## amorphous Ga-Zn oxide (Ga:Zn = 1:1), O atom (neighbours Ga at 1.84 Å (which has 4 O), Zn at 1.99 Å (3 O), Ga at 2.17 Å (5 O), Zn at 2.24 Å (3 O); 2.89 Å from the defect) at an O vacancy holding one H (charge -1; as H on metal; the missing O was bonded to 1 Ga and 2 Zn; nearest metals Ga at 1.7 Å, Zn at 2.0 Å, Zn at 2.3 Å, Zn at 2.8 Å and Ga at 3.6 Å)
HSE06 ΔSCF on r2SCAN geometries results
remark: not checked against measurements; a learned potential made the glass; it may ionize in a larger cell; metals trap two of the electrons; without the cell's charged background, about 0.2 eV higher per unit of positive charge
XPS chemical shift ΔEb of the O 1s level relative to its mean in the defect-free film: -0.20 eV

## Si vacancy near the interface of SiO₂ on the polar faces of 4H-SiC (model 3), 5.8 Å from interface 1 toward the 4H-SiC bulk, Si face (0001) of 4H-SiC in contact with SiO₂, C-coordinated site, CN = 4
HISS results
remark: one site in one model; the defect moves or rebonds away from this site; includes a wider rearrangement of the stack; the same calculation in HSE06 missed its lab check
Hubbard U of the defect level, U_eff, with q = +1 as the middle charge state: 0.86 eV
Hubbard U of the defect level, U_eff, with q = 0 as the middle charge state: -0.06 eV

## RuAl (Pm-3m), V on Al's site
r²SCAN results
QTAIM atomic charge q(V): 1.23 e
local magnetic moment on V: 0 μ_B
V_rel: -0.1 Å3
closest V-Ru contact: 2.57 angstrom
closest V-Al contact: 2.99 angstrom

## two-dimensional MoS₂ monolayer, one impact of a neutral 25 eV F atom, incidence: normal, impact parameters: 1.44 Å and 1.89 Å (two first-layer S atoms), slab temperature: 0 K, depth origin: topmost host atom, positive downward
r2SCAN molecular dynamics results
remark: one trajectory, not a mean
instantaneous penetration depth of the projectile at 25.6 fs: 0.85 angstrom
instantaneous penetration depth of the projectile at 34.8 fs: 2.01 angstrom
instantaneous penetration depth of the projectile at 45.3 fs: 3.21 angstrom
instantaneous penetration depth of the projectile at 60.6 fs: 5.08 angstrom
instantaneous penetration depth of the projectile at 70.8 fs: 6.32 angstrom

## m-ZrO₂, magnesium–vacancy complex (MgZr–VO), charge -1, spin 1/2, on the O site with 3 Zr at a mean 2.09 Å, about C1 symmetry, nucleus: Zr with 7 O at 2.06 to 2.27 Å, 3.4 Å from the atom with the most spin
HSE06 results
atomic spin population (Voronoi partitioning): 0.009 electrons
s-projected spin magnetization within the atom's PAW sphere: 0.002 electrons
d-projected spin magnetization within the atom's PAW sphere: 0.007 electrons

## bare TiN(100), C atom (in C2H6N; bonded to 3 H and N; C-N 1.45 Å) of the adsorbed product of the step Hf(NMe2)3* → Hf(NMe2)2* + NMe2* (earlier: Hf(NMe2)4 dissociates at its bond to NMe2), coverage 0.86 per nm²
PBEsol ΔSCF on r2SCAN+rVV10 geometries results
remark: its lab check passed, but had no case like this; the program warned about the relaxation's electronic state; the product may have lower forms; the hole is probably overscreened in this small cell
C 1s BE (vs. EF, one-point calibration to experiment): 285.22 eV

## V_O near the interfaces of SiO₂ on polar-terminated Al₀.₂₅Ga₀.₇₅N, 1.1 Å into the amorphous SiO2 from interface 2, the N face, (000-1), of Al0.25Ga0.75N against SiO2, total charge 0, reaction: Si-Si + a free H atom → Si• + H-Si, or a bridge of H
r2SCAN + transition-state theory with a kT/h prefactor results
remark: one path at one site in one model; not checked against measurements
log10(k_forward [s⁻¹]), ZPE included, at 125 °C: 6.8
log10(k_forward [s⁻¹]), ZPE included, at 400 °C: 9.5
log10 of the backward rate constant in s⁻¹, including ZPE correction, at 125 °C: -6.3
log10 of the backward rate constant in s⁻¹, including ZPE correction, at 400 °C: 1.8

## β-Si3N4(0001) with 6.0 NH2 and 6.0 NH per nm², band of the scissor of NH2 bonded to Hf and Si (mixed with the scissor of NH2 bonded to Hf; 4 modes per cell) at the reacting site before the step N-HfCl2(NH2)* + NH3 → N-HfCl(NH2)2* + HCl (earlier: HfCl4 binds at N-H and loses Cl as HCl, then NH3 replaces the grafted group's Cl with NH2, releasing HCl), 1.5 nm² cell
PBEsol results
remark: not checked against measurements
infrared intensity I⊥ (per cell, field perpendicular to the surface plane): 34 km/mol

## oxidation of the silicon model compound Si(SiH₃)₃–H at the Si–H bond with AcOOH in water, etchant conc. 1 M, single-step oxidation, 3 added explicit H₂O
DLPNO-CCSD(T)/CBS//B3LYP-D4 plus ωB97M-V/SMD solvation results
remark: this method missed its lab check
Gibbs energy of the transition state relative to the separated reactants (Si-O forms, H-O forms, Si-H breaks, O-O breaks and H transfer, 25 °C): 141.4 kJ mol⁻¹

## gaseous MgH(OH), name: hydrido(hydroxo)magnesium
binary-encounter-Bethe (BEB) theory on G0W0 levels//ωB97X-D3(BJ) results
remark: not checked against measurements
total ionization cross section at an incident electron energy of 12 eV: 0.393 Å²
total ionization cross section at an incident electron energy of 15 eV: 1.37 Å²
total ionization cross section at an incident electron energy of 20 eV: 2.74 Å²
total ionization cross section at an incident electron energy of 30 eV: 4.30 Å²
total ionization cross section at an incident electron energy of 50 eV: 5.37 Å²
total ionization cross section at an incident electron energy of 70 eV: 5.49 Å²

## In-Ga-Zn oxide (amorphous, 1:3:6 metal atomic ratio), O atom (neighbours Ga at 1.90 Å (which has 4 O), Zn at 1.97 Å (4 O), Zn at 2.03 Å (3 O), In at 2.17 Å (5 O); 2.61 Å from the defect) at an O vacancy (charge 0; the missing O was bonded to 1 Ga and 3 Zn; nearest metals Ga at 1.6 Å, Zn at 1.7 Å, Zn at 1.8 Å, Zn at 2.7 Å and Zn at 3.0 Å), broadening of 1 eV, energy axis shifted so the ZnO peak matches experiment
r2SCAN with half a core hole results
remark: not checked against measurements; a learned potential made the glass
absolute height of the 1st of 3 peaks in the oxygen K-edge absorption spectrum: 1.39 Mb
O K-edge XAS peak cross-section (peak 2 of 3): 0.94 Mb
σ_peak (O K-edge XAS, peak 3 of 3): 0.50 Mb

## TiAl₃ (#139), diffusion of interstitial helium, highest-energy transition state of (001) in-plane migration, He neighboring 3 Al
r²SCAN results
QTAIM atomic charge q(He): -0.25 e
volume of the He atom's Bader basin: 4.9 Å3

## Zr(CH3O)(CH3) adsorbed on Si-terminated ZrSi2(021) (axes c < a < b)
rev-vdW-DF2 results
sum of net atomic Bader charges over the adsorbate: 0.61 e
work function shift on adsorption at 1 adsorbate per 0.92 nm²: -0.76 eV
highest unscaled harmonic adsorbate frequency ω_max: 2980 cm⁻¹

## Ge(100)-(2×1) with one OH and one H on each dimer, all OH on the same side of the dimer row, after replacing 1.6 OH per nm² by F, reaction OH(surface) + 1/2 F2(g) → F(surface) + 1/2 O2(g) + 1/2 H2(g), cell area 1.28 nm²
rev-vdW-DF2//r2SCAN+rVV10 results
remark: r2SCAN+rVV10 missed its lab check on metals
mean reaction energy between zero coverage and this coverage: -0.55 eV

## bixbyite In2O3 (Ia-3), C on O's site, charge +3, spin 1/2, about C1 symmetry, nucleus: In with 5 O at 2.04 to 2.33 Å, 3.8 Å from the atom with the most spin
r2SCAN on HSE06 geometries results
remark: this charge is never the stable one
indium-115 quadrupole coupling constant eQV_zz/h: 363 MHz
atomic spin population (Voronoi partitioning): 0.032 electrons

## AlN (P63mc), ordered alloy with Bi on 1 of 8 N sites, wurtzite structure, neutral Al8N7Bi cell of symmetry P3m1, in tension along [0001], other stresses relaxed
r²SCAN results
elastic strain energy per atom under a tensile strain of 1%: 1.2 meV/atom
elastic strain energy per atom under a tensile strain of 2.5%: 7.5 meV/atom
elastic strain energy per atom under a tensile strain of 5%: 28.8 meV/atom
elastic strain energy per atom under a tensile strain of 7.5%: 61.0 meV/atom
elastic strain energy per atom under a tensile strain of 8.8%: 79.8 meV/atom
elastic strain energy per atom under a tensile strain of 9.4%: 89.6 meV/atom